According to RPBE + Boltzmann transport with electron-phonon scattering, TaNi2 (space group I4/mmm) (remark: the same calculation in r2SCAN missed its lab check; the lattice has imaginary phonons at 295 K in one or more functionals) has a phonon-limited electrical resistivity along a at 295 K of 17.4 uOhm cm, a c-axis phonon-limited resistivity at 295 K of 20.1 uOhm cm, a phonon-limited ρ (295 K, from direction-averaged σ) of 18.2 uOhm cm and an electron mean free path at 295 K, ρλ/ρ_ph of 7.51 nm. At the ωB97M-V//ωB97X-D3(BJ) level, gaseous CHF2Br (name: bromodifluoromethane) shows an energy change on structural relaxation of the cation after vertical ionization of -0.41 eV. At the r2SCAN+rVV10 level, layered hexagonal (held flat) GaN with Ca on 8.33% of the cation sites and Ta on 4.17% of the cation sites (stress-free, one quasi-random Ga42Ca4Ta2N48 cell) (remark: not checked against measurements) shows a relative energy with respect to the wurtzite phase of 374.5 meV per formula unit. At the RPBE//rev-vdW-DF2 level, the elementary step CH3C(CH2)OH* → CH3C(CH)OH* + H* at the Ni/Si-terminated (111) surface of NiSi (remark: not checked against measurements) shows a reaction energy for separately adsorbed reactants and products of -0.05 eV. At the HSE06 (relaxed in HSE06) level, Cl_O in amorphous In-Ga-Zn-O (In:Ga:Zn = 1:1:2) (mean of the values at the individual sites) (remark: a learned potential made the glass; not checked against measurements) shows an incorporation energy of ½Cl2 into the O vacancy (initial charge +2, final charge +1, Fermi energy at the CBM, negative if exothermic) of -2.25 eV. According to optB88-vdW//rev-vdW-DF2, CH3O on Cu(111) (remark: the same calculation in rev-vdW-DF2 missed its lab check) has a formation energy taking CH4(g), H2O(g) and H2(g) as reference states of 0.80 eV. At the detailed balance with unit sticking on rev-vdW-DF2 level, MoO2I on Si-terminated hexagonal MoSi2(10-11) (remark: this method missed its lab check on binding energies) shows a log10 k_des(200 °C) in s⁻¹ of -32.3, a log10 k_des(300 °C) in s⁻¹ of -23.4 and a log10 k_des(400 °C) in s⁻¹ of -17.1. At the LAK on r2SCAN geometries level, an O atom (neighbours Ga at 1.84 Å (which has 4 O), Ga at 1.84 Å (3 O), Ga at 2.03 Å (5 O); 3.23 Å from the defect) at an O vacancy holding one H (charge 0; as H on metal; the missing O was bonded to 2 Ga and 1 Zn; nearest metals Ga at 1.6 Å, Ga at 1.9 Å, Zn at 2.2 Å, Ga at 3.2 Å and Ga at 3.3 Å) in amorphous In-Ga-Zn oxide (In:Ga:Zn = 1:3:2) (remark: a learned potential made the glass; this form is never the stable one in HSE06) shows a s-projected atomic spin population (PAW sphere) of 0.006 electrons and a l = 1 projected spin population in the atom's PAW augmentation sphere of 0.047 electrons.